Formula & Symmetry & System & Method & Calculated max. energy gap near E_F [eV] & Calculated energy gap between occupied and unoccupied states [eV] & observed \\
\hline
GaHgTlF6 & #149 & - & DFT-HSE06 & 4.242 & 4.242 & - \\
wurtzite MgTe & P63mc & - & DFT (LDA) & 2.235 & 2.235 & band gap 3.49 eV (β, wurtzite, direct) \\
Pb2LuSbO6 & #12 & - & DFT-HSE06 & 3.444 & 3.444 & - \\
SnTaNbO6 & Cm & neutral O vacancy (site 5 of 6), 27-atom cell & DFT-HSE06 & 2.415 & 2.415 & - \\